r2SCAN+rVV10 predicts that C<sub>16</sub>H<sub>15</sub>IN<sub>2</sub> (P-1, #2) has a density-of-states mass of conduction electrons of 5.0 m_e, an effective conduction band density of states (300 K) of 2.8e+20 cm⁻³, an energy separation to the next conduction band of 0.14 eV, a m<sub>h</sub>* of 10 m_e, a density-of-states mass m<sub>d</sub>* for holes of 10 m_e and a N<sub>V</sub> (300 K) of 7.9e+20 cm⁻³.

r2SCAN gives TmLaS<sub>3</sub> (P2<sub>1</sub>/m, #11) a density-of-states mass of conduction electrons of 0.49 m_e, an effective conduction band density of states (300 K) of 8.5e+18 cm⁻³, an energy separation to the next conduction band of 0.17 eV, a m<sub>h</sub>* of 0.79 m_e, a density-of-states mass m<sub>d</sub>* for holes of 0.78 m_e and a N<sub>V</sub> (300 K) of 1.7e+19 cm⁻³.

r2SCAN+rVV10 gives KHS4 (P-1) a density-of-states mass of conduction electrons of 2.3 m_e, an effective conduction band density of states (300 K) of 8.7e+19 cm⁻³, an energy separation to the next conduction band of 0.54 eV, a m<sub>h</sub>* of 6.0 m_e, a density-of-states mass m<sub>d</sub>* for holes of 9.8 m_e and a N<sub>V</sub> (300 K) of 7.7e+20 cm⁻³.

r2SCAN predicts that RhBiO<sub>3</sub> (Cmcm, #63) has a density-of-states mass of conduction electrons of 1.8 m_e, an effective conduction band density of states (300 K) of 5.9e+19 cm⁻³, an energy separation to the next conduction band of 0.14 eV, a m<sub>h</sub>* of 1.6 m_e, a density-of-states mass m<sub>d</sub>* for holes of 2.9 m_e and a N<sub>V</sub> (300 K) of 1.3e+20 cm⁻³.

r2SCAN+rVV10 predicts that C<sub>7</sub>H<sub>10</sub>I<sub>2</sub>N<sub>2</sub>OSe (P-1, #2) has a density-of-states mass of conduction electrons of 7.0 m_e, an effective conduction band density of states (300 K) of 4.6e+20 cm⁻³, an energy separation to the next conduction band of 0.02 eV, a m<sub>h</sub>* of 6.4 m_e, a density-of-states mass m<sub>d</sub>* for holes of 8.1 m_e and a N<sub>V</sub> (300 K) of 5.7e+20 cm⁻³.

r2SCAN+U predicts that Ga<sub>2</sub>CoLa<sub>3</sub>O<sub>9</sub> (P-3m1, #164) has a density-of-states mass of conduction electrons of 2.1 m_e, an effective conduction band density of states (300 K) of 7.8e+19 cm⁻³, an energy separation to the next conduction band of 0.77 eV, a m<sub>h</sub>* of 6.5 m_e, a density-of-states mass m<sub>d</sub>* for holes of 19 m_e and a N<sub>V</sub> (300 K) of 2.1e+21 cm⁻³.

r2SCAN+U gives Co<sub>3</sub>Cu<sub>2</sub>O<sub>8</sub> (P-1, #2) a density-of-states mass of conduction electrons of 3.2 m_e, an effective conduction band density of states (300 K) of 1.4e+20 cm⁻³, a separation between the lowest conduction band and the next one of the same spin of 0.34 eV, a m<sub>h</sub>* of 1.9 m_e, a density-of-states mass m<sub>d</sub>* for holes of 2.8 m_e and a N<sub>V</sub> (300 K) of 1.2e+20 cm⁻³.

r2SCAN+rVV10 gives C<sub>8</sub>H<sub>18</sub>N<sub>4</sub>O<sub>6</sub> (P2<sub>1</sub>/c, #14) a density-of-states mass of conduction electrons of 6.7 m_e, an effective conduction band density of states (300 K) of 4.4e+20 cm⁻³, an energy separation to the next conduction band of 0.00 eV, a m<sub>h</sub>* of 18 m_e, a density-of-states mass m<sub>d</sub>* for holes of 16 m_e and a N<sub>V</sub> (300 K) of 1.6e+21 cm⁻³.

r2SCAN predicts that VBiSrO<sub>5</sub> (P-1, #2) has a density-of-states mass of conduction electrons of 5.6 m_e, an effective conduction band density of states (300 K) of 3.3e+20 cm⁻³, an energy separation to the next conduction band of 0.18 eV, a m<sub>h</sub>* of 2.4 m_e, a density-of-states mass m<sub>d</sub>* for holes of 3.0 m_e and a N<sub>V</sub> (300 K) of 1.3e+20 cm⁻³.

r2SCAN predicts that TiFeNaS<sub>3</sub> (P2<sub>1</sub>/m, #11) has a density-of-states mass of conduction electrons of 1.6 m_e, an effective conduction band density of states (300 K) of 5.2e+19 cm⁻³, a separation between the lowest conduction band and the next one of the same spin of 0.15 eV, a m<sub>h</sub>* of 4.5 m_e, a density-of-states mass m<sub>d</sub>* for holes of 6.2 m_e and a N<sub>V</sub> (300 K) of 3.9e+20 cm⁻³.

r2SCAN+U predicts that UCs<sub>2</sub>Cl<sub>6</sub> (P-3m1, #164) has a density-of-states mass of conduction electrons of 11 m_e, an effective conduction band density of states (300 K) of 9.6e+20 cm⁻³, a separation between the lowest conduction band and the next one of the same spin of 0.00 eV, an energy offset to the CBM of the other spin channel of 0.92 eV, a m<sub>h</sub>* of 14 m_e and a density-of-states mass m<sub>d</sub>* for holes of 5.3 m_e.

r2SCAN+rVV10 gives Zn<sub>2</sub>PbRb<sub>2</sub>Se<sub>4</sub> (C2/m, #12) a density-of-states mass of conduction electrons of 0.88 m_e, an effective conduction band density of states (300 K) of 2.1e+19 cm⁻³, an energy separation to the next conduction band of 0.19 eV, a m<sub>h</sub>* of 0.97 m_e, a density-of-states mass m<sub>d</sub>* for holes of 2.8 m_e and a N<sub>V</sub> (300 K) of 1.2e+20 cm⁻³.